crystal & system & method & remark & vertical ionization potential [eV] & IE_ad [eV] & EA (vertical) [eV] & adiabatic electron affinity (EA_a) [eV] & vertical detachment energy of the anion [eV] \\
\hline
gaseous TeOBr2 & name: dibromooxotellurium & r2SCAN-D4//ωB97X-D3(BJ) & not checked against measurements & 10.10 & 9.94 & 1.23 & 2.89 & 3.88 \\